| Formula | Method | Remark | log10(k∞,max/s⁻¹) at 200 °C | log10(k∞,max/s⁻¹) at 300 °C | log10(k∞,max/s⁻¹) at 400 °C |
|---|---|---|---|---|---|
| the gas-phase reaction PbF4 → PbF3 + F | a collision-limit estimate on ωB97M(2)//PBE0-D3(BJ) | not checked against measurements | -16.5 | -10.5 | -6.3 |